Crystal & Space group & Case & Method & Result \\
\hline
Cs5AuO2Te & P4/mmm & - & r²SCAN & median energy of the optical transitions 6.072 eV \\
monoclinic BiSeCl & P2₁/m & - & rev-vdW-DF2 & median energy of the optical transitions 3.870 eV \\
hexagonal BiF₃ & P6₃/mmc & - & BEEF-vdW & median energy of the optical transitions 7.666 eV \\
orthorhombic ZnSiP₂ & Pna2₁ & - & MS2 & median energy of the optical transitions 4.911 eV \\
tetragonal CsAu₂PO₄ & I-42m & - & r²SCAN & median energy of the optical transitions 7.348 eV \\
monoclinic CdBe₂S₃ & Cc & cell parameters taken from MgBe₂S₃ & r²SCAN & median energy of the optical transitions 7.340 eV \\
trigonal Zr₂HfS₂Se₄ & P3m1 & +0.75% biaxial strain parallel to (0001) & r2SCAN+rVV10 & median energy of the optical transitions 3.729 eV; energy relative to the unstrained cell 1.216 meV/atom; mean in-plane stress, positive in tension 1.108 GPa \\
monoclinic SrAg₂SnS₃Se & P2 & - & GW (G0W0 from r2SCAN) & median energy of the optical transitions 6.062 eV \\
SrNb2O6 & P-31m & - & r²SCAN & median energy of the optical transitions 8.220 eV \\
orthorhombic BNH₅I & Cmc2₁ & - & r2SCAN+D3(BJ) & median energy of the optical transitions 8.372 eV \\
monoclinic MgHg₂S₃ & Cc & - & PBEsol & median energy of the optical transitions 4.298 eV \\
orthorhombic TlSbF₈ & Amm2 & - & PBEsol & median energy of the optical transitions 8.736 eV \\
CuPN2 & I-42d & -1.2% biaxial strain in the (001) plane & r²SCAN & median energy of the optical transitions 8.457 eV; energy relative to the unstrained cell 2.787 meV/atom; mean in-plane stress, positive in tension -3.635 GPa \\
monoclinic Bi₃GaS₃Te₃ & Pm & +2.4% biaxial strain in (001), no Poisson relaxation & r2SCAN+rVV10 & median energy of the optical transitions 3.109 eV; energy relative to the unstrained cell 8.406 meV/atom; mean in-plane stress, positive in tension 1.838 GPa \\
cubic BaSrAgP & F-43m & - & HSE06 & median energy of the optical transitions 1.540 eV \\
Pb3CdSe4 & Amm2 & at 2 GPa & TASK & median energy of the optical transitions 3.920 eV \\